We ran rev-vdW-DF2 on *CH3CH(CH3)NCHCH3 → *CH3CH(CH3)NCCH3 + *H on CoSi2(111) (Si-terminated) (remark: this method missed its lab check; the barrier may be too low, as DFT didn't follow the whole path) and found that its activation barrier relative to the adsorbed reactant is 0.53 eV and its transition-state energy relative to the gas-phase reactant is -0.73 eV.

We ran RPBE//rev-vdW-DF2 on the elementary step SiH3N(CH3)2* → N(CH3)2* + SiH3* on CoSi(100) with mixed Co/Si termination (remark: it probably has a faster way to split) and found that its activation barrier relative to the adsorbed reactant is 1.05 eV and its transition-state energy relative to the gas-phase reactant is 0.24 eV.

We ran rev-vdW-DF2 on Si3H8* → SiH3SiHSiH3* + H* on Si-terminated C54-TiSi2(111) with 10.3 Cl/nm² preadsorbed (simulation cell of 1.36 nm² in the surface plane) (remark: this method missed its lab check on clean surfaces' barriers; the surface itself rearranges; the layer rearranges into a lower form than its reference; an adsorbed state may be short-lived; it may split as it lands; the layer has a lower arrangement that the search missed; counts from the reactant's rearranged layer; the top may be too high, as its layer is in a higher form than the reactant's; may include a further rebuilding of the surface) and found that its activation barrier relative to the adsorbed reactant is 1.94 eV.

When the reaction Ti(NH2)Cl* → Ti(HCl)(NH)* on N/Ti-terminated TiN(100) is calculated with r2SCAN+rVV10//rev-vdW-DF2 (remark: the same calculation in rev-vdW-DF2 missed its lab check), the activation barrier relative to the adsorbed reactant is 3.42 eV.

We ran optB88-vdW//rev-vdW-DF2 on the reaction W(CH3C(CH2)(CH3)N)((CH3)3CN)* → W((CH3)3CN)* + CH3C(CH2)(CH3)N* on W(110) (remark: the same calculation in rev-vdW-DF2 missed its lab check; a ligand is bound by another atom than usual) and found that its activation barrier relative to the adsorbed reactant is 0.74 eV.

When the reaction cyclo[CH(SiCl)CHCHCHCH]* → cyclo[CH(Si)CHCHCHCH]* + Cl* on Ni/Si-terminated NiSi(010) (axes b < a < c) is calculated with rev-vdW-DF2 (remark: this method missed its lab check), the activation barrier relative to the adsorbed reactant is 0.43 eV.

We ran rev-vdW-DF2 on the reaction RuO(Cp)* → Ru(Cp)* + O* on Ru(10-11) (remark: this method missed its lab check) and found that its activation barrier relative to the adsorbed reactant is 0.15 eV.

We ran optB88-vdW//rev-vdW-DF2 on CHNH* → CNH* + H* on Si-terminated TiSi(210) (b < c < a) (remark: the same calculation in rev-vdW-DF2 missed its lab check) and found that its activation barrier relative to the adsorbed reactant is 0.92 eV.

We ran RPBE//rev-vdW-DF2 on the reaction ring-C6* → chain-C6* on Al/Ni-terminated NiAl(110) (chain-C6: a chain of bare carbon atoms, ring-C6: a ring of bare carbon atoms) and found that its activation barrier relative to the adsorbed reactant is 0.56 eV.

We ran rev-vdW-DF2 on MoON(ad) → MoO(ad) + N(ad) on β-Mo2N(001) (Mo/N-terminated) (remark: this method missed its lab check) and found that its activation barrier relative to the adsorbed reactant is 1.10 eV.

We ran RPBE//rev-vdW-DF2 on the reaction Al(CH3CH(CH2)CH3)2(Cp)* → Al(CH3CH(CH2)CH3)2* + (Cp)* on Al-terminated Al3Ta(110) (remark: the barrier may be too low, as DFT didn't follow the whole path; the reactant is unbound in this method, so this means little) and found that its activation barrier relative to the adsorbed reactant is 0.06 eV.

We ran RPBE//rev-vdW-DF2 on the elementary step BH2OC(CH3)(CHC(CH3)(O))(ads) → acac(ads) + BH2(ads) on the Rh(211) surface (acac: acetylacetonate) and found that its activation barrier relative to the adsorbed reactant is 0.69 eV and its transition-state energy relative to the gas-phase reactant is 0.23 eV.